Calculated properties

Formula; System; Theory; Remark; Result
As-doped InGaZnO4 (R3m, 11.1% of Zn sites substituted, 1.4×10²¹ cm⁻³); crystal with Ga and Zn in separate layers, neutral periodic doping, lattice not relaxed after doping (undoped r2SCAN), site symmetry 1, without SOC; DFT-r2SCAN; "not checked against measurements; another form is close in energy, and other methods may prefer it"; "calculated mean energy of the in-gap dopant band (VBM = 0) 0.84 eV; calculated energy of the in-gap impurity band bottom with respect to the valence band edge 0.59 eV; calculated upper edge of the in-gap impurity band relative to the VBM 0.90 eV; filling factor of the impurity band within the energy gap 100 %; proportion of the impurity-induced gap states residing on arsenic 19 %; proportion of the impurity-induced gap states on the arsenic atom's nearest neighbours 60 %"
reaction (Cp)* → cyclo[CCHCHCHCH]* + H* on Ir(211) precovered with 5.5 O per nm²; simulation cell of 1.09 nm² in the surface plane; optB88-vdW//rev-vdW-DF2; the same calculation in rev-vdW-DF2 missed its lab check on clean surfaces' barriers; "energy barrier for the surface reaction from the adsorbed initial state 1.09 eV; Ea,rev (from separately adsorbed products) 0.79 eV; transition-state energy relative to that on the clean surface, both referenced to the gas phase 0.88 eV"
alpha-quartz SiO2; complex of an O-site vacancy and Ge on the Si site, N↑ − N↓ equivalent to 1 μB at q = +1 and 0 μB at q = 0, higher-lying local minimum at q = +1; DFT-HSE06; one charge is never the lowest (negative U); "transition level ε(1+/0) measured from the VBM 1.06 eV; transition level ε(1+/0) measured down from the CBM 6.76 eV"
Ru(0001), with a quarter layer of O in hcp hollows (2×2); "C atom (bonded to H and 2 C; one of 5 alike) of intact adsorbed (benzene)(1,3-cyclohexadiene)ruthenium, coverage 0.99 per nm²"; r²SCAN+rVV10; "partly dissociated, with a bond stretched by over 18%; at best metastable, as a reacted form is lower"; "bond distance R(C–H) 1.08 Å; shortest C–C bond 1.39 Å; longest C-C bond distance 1.40 Å; height h above the top non-H atom of the adsorbate-free slab 2.5 Å"
Mo(110)–amorphous Al2O3–Mo(110) junction with O added at an areal density of 6.2 nm⁻²; "Al atom (bonded to 5 O at 1.79 to 2.01 Å and 1 Cl at 2.49 Å; bonded to the added Cl; 3.5 Å into the amorphous Al2O3 from the electrode's outer plane) at interstitial Cl (2.2 Å into the amorphous Al2O3 from the electrode's outer plane) in a stack"; r²SCAN ΔSCF; "atoms' shifts narrowly missed their lab check; one small model of the interface; the stack has a lower, rebuilt form; includes a wider rearrangement of the stack; the shift's zero is unsure by a few tenths of an eV; the frozen core made Al's shifts 12% off in test molecules"; Al 2p XPS peak shift toward higher binding energy relative to the mean line of defect-free a-Al2O3 at 3–5.5 Å from the metal -0.03 eV
Li on Ir's site in amorphous Ir45Ta55; mean over sites; PBEsol on r²SCAN geometries; "not checked against measurements; a learned potential made the glass; only 2 sites gave a value"; E_f of the substitutional defect relative to bulk Li and bulk Ir 1.24 eV
F2 on unpassivated, bare Pd(111); coverage 0.95 per nm², reacted: split into 2 × F (on Pd), 1 F-F bond opened; vdW-DF2; the same calculation in r2SCAN+rVV10 missed its lab check; E_ads for reactive adsorption from the gas phase (negative if exothermic) -4.56 eV
polar orthorhombic (Pca21) HfO2 with Sc on 6.25% of the cation sites and P on 6.25% of the cation sites; stress-free, one quasi-random Hf28Sc2P2O64 cell; DFT-r2SCAN; not checked against measurements; "lattice parameter a 5.292 Å; cell parameter b 5.013 Å; lattice constant c 5.056 Å"